r2SCAN+U gives BaFe2TiO6 in R3m a ΔEf of -2.53 eV per atom.

r2SCAN predicts that SrCu2RhN3 in P-1 has a crystallographic density Dx of 5.89 g/cm³, a formation energy with respect to competing phases of 47 meV per atom, a crystal binding energy relative to isolated atoms of 4.44 eV per atom and a DOS at the Fermi level of 0.26 per eV per atom.

r2SCAN predicts that BaAg2MnO6 in P21/m has a ΔEf of -1.27 eV per atom.

r2SCAN gives YCoHfN3 in Cm a maximum on-site magnetic moment of 2.10 μ_B, a spontaneous magnetization of 0.00 T and an E(lowest non-FM order) − E(FM) of -12 meV per magnetic atom.

r2SCAN+U gives CaMnSeO4 in P4/mmm a ΔEf of -1.73 eV per atom.

r2SCAN gives Ga2SiO3 in P1 a crystallographic density Dx of 4.13 g/cm³, a formation energy with respect to competing phases of 70 meV per atom, a crystal binding energy relative to isolated atoms of 5.18 eV per atom and a DOS at the Fermi level of 0.05 per eV per atom.

HSE06 predicts that P3O7 in Cc has a calculated electronic band gap of 7.24 eV.

r2SCAN gives Ca3Sc2Si3O12 in Ia-3d a net magnetic moment μ of 0.00 μB per atom.

r2SCAN gives Nb4Si in P4bm a crystallographic density Dx of 7.74 g/cm³, a formation energy with respect to competing phases of 83 meV per atom, a crystal binding energy relative to isolated atoms of 6.39 eV per atom and a DOS at the Fermi level of 0.85 per eV per atom. Experiment gives Nb4Si (phase not stated) a density of 8.01 g/cm³ (pycnometric).

HSE06 gives Na2WS4 in Fd-3m a cell volume per atom of 24.7 Å3/atom.

B3LYP predicts that Ir2WO6 in Pna21 has a net magnetic moment μ of 0.00 μB per atom.

r2SCAN predicts that Cu2Mg2ZnO5 in C2/m has a ΔEf of -1.76 eV per atom.

r2SCAN gives CdTlAs in Pnma a ΔEf of -0.14 eV per atom.

HSE06 predicts that Ba5Ti2Re2O13 in Cmcm has a calculated smallest direct band-gap energy Eg,dir of 1.33 eV, a crystallographic density Dx of 7.53 g/cm³ and a formation energy with respect to competing phases of 19 meV per atom.

r2SCAN+rVV10 predicts that BaTiS3 (barium titanium sulfide) in Pnma has a net magnetic moment μ of 0.00 μB per atom.

r2SCAN+rVV10 predicts that MgAl2SiN4 in Pmn21 has a cell volume per atom of 10.5 Å3/atom.

r2SCAN predicts that the (02-21) surface of Mn2Cu3Ga in R-3m has a WF of 4.36 eV.

r2SCAN+U gives NaBaCr2F9 in P21/c a modulus of rigidity (G) of 24 GPa and a Young's modulus (Y) of 64 GPa.

PBEsol+DMFT at 600 K with a fixed double counting, paramagnetic predicts that Ti5Mn4 in I4/mmm (double counting: fixed, bands: pbesol, kelvin: 600) has a band gap of the paramagnetic state from DMFT of 0.0 eV, a correlation-induced mass enhancement calculated with DMFT of 1.50, a Sommerfeld parameter γ per f.u. in dynamical mean-field theory (DMFT) of 39.6 mJ/(mol K²), a largest long-time local moment (z component, paramagnetic DMFT) of 0.80 μ_B and a largest equal-time local moment ⟨m_z²⟩^(1/2) from dynamical mean-field theory (DMFT) of 2.16 μ_B.

r2SCAN predicts that Fe14CoGaGe4 in I-4 has a net magnetic moment μ of 1.84 μB per atom.

r2SCAN+U predicts that BaTmCuFeO5 in P4mm has a bulk modulus of 121 GPa.

r2SCAN predicts that GeRu2O5 in C2/c has a ΔEf of -1.17 eV per atom.

r2SCAN+rVV10 gives K2Hg3Sn2 in R-3m a modulus of rigidity (G) of 4 GPa and a Young's modulus (Y) of 11 GPa.

r2SCAN+rVV10 predicts that Cu3AgPO2 in Amm2 has a cell volume per atom of 12.5 Å3/atom.